Calculated properties

formula & symmetry & case & method & result \\
\hline
Cs$_{2}$H$_{4}$Mg & I4/mmm & uniaxial strain ∥ [100]: +1.6% & SevenNet-l3i5+D3(BJ) (machine-learned potential) & E$_{strain}$ 0.605 meV per atom; longitudinal stress in uniaxial tension (+) or compression (−) 0.641 GPa \\
Br$_{5}$ClInLi$_{2}$Rb & P1 & - & DFT-r2SCAN & m$_{e}$* 0.78 mₑ \\